Ba2InSnO6 [Fm-3m, no. 225]
functional: r2SCAN meta-GGA
C11: 237 GPa
C12: 74.4 GPa
C44: 49.2 GPa

pauflerite (VO(SO4))
functional: r2SCAN+U
C44: 26.6 GPa
C55: 61.1 GPa
C66: 38.6 GPa

AgGa2 [P-3m1, no. 164]
functional: r2SCAN meta-GGA
C11: 92.1 GPa
C12: 66.9 GPa
C13: 59.8 GPa
C33: 167 GPa
C44: 38.9 GPa
C14: 0.7 GPa

Ni6ZnGa [P4/mmm, no. 123]
functional: r2SCAN meta-GGA
C11: 254 GPa
C12: 169 GPa
C13: 170 GPa
C33: 254 GPa
C44: 131 GPa
C66: 130 GPa

NbFeIr [Imma, no. 74]
functional: r2SCAN meta-GGA
C11: 372 GPa
C12: 136 GPa
C13: 193 GPa
C22: 434 GPa
C23: 156 GPa
C33: 369 GPa

Co2Ni8Pd [C2/m, no. 12]
functional: r2SCAN meta-GGA
C44: 146 GPa
C55: 77.0 GPa
C66: 140 GPa
C15: -21.8 GPa
C25: -9.7 GPa
C35: 26.6 GPa

Ba2ZnPN [P2_1/m, no. 11]
functional: r2SCAN+rVV10
C11: 76.8 GPa
C12: 28.8 GPa
C13: 36.7 GPa
C22: 113 GPa
C23: 27.5 GPa
C33: 81.9 GPa

Sc6As3P2S [C2/m, no. 12]
functional: r2SCAN meta-GGA
C11: 213 GPa
C12: 39.4 GPa
C13: 41.6 GPa
C22: 183 GPa
C23: 69.9 GPa
C33: 180 GPa

Au2SbTe [R-3m, no. 166]
functional: r2SCAN meta-GGA
C11: 119 GPa
C12: 67.0 GPa
C13: 84.2 GPa
C33: 103 GPa
C44: 45.0 GPa
C14: 25.4 GPa

BaYCuS3 [Cmcm, no. 63]
functional: r2SCAN meta-GGA
C44: 12.5 GPa
C55: 36.0 GPa
C66: 44.9 GPa

Ga8Ge [Fmmm, no. 69]
functional: r2SCAN meta-GGA
remark: elastically unstable
C11: 82.7 GPa
C12: 62.9 GPa
C13: 35.5 GPa
C22: 92.7 GPa
C23: 33.9 GPa
C33: 109 GPa

Ti3Ni2Rh [P2/m]
functional: r2SCAN meta-GGA
C44: 62.8 GPa
C55: 62.5 GPa
C66: 31.0 GPa
C15: -25.3 GPa
C25: 21.3 GPa
C35: -2.3 GPa

Hg2GeSiP4 [I-4]
functional: r2SCAN meta-GGA
C16: 0.6 GPa

Sn2P2Se6 [Pc, no. 7]
functional: r2SCAN+rVV10
C44: 19.2 GPa
C55: 16.5 GPa
C66: 15.4 GPa
C15: -0.4 GPa
C25: 1.2 GPa
C35: 5.3 GPa

SrLa3In2 [Pmm2, no. 25]
functional: r2SCAN meta-GGA
C44: 19.8 GPa
C55: 18.1 GPa
C66: 23.5 GPa

Bi3InSe6 [P2_1/m, no. 11]
functional: r2SCAN+rVV10
C44: 25.6 GPa
C55: 15.7 GPa
C66: 19.2 GPa
C15: -1.6 GPa
C25: -1.4 GPa
C35: -0.1 GPa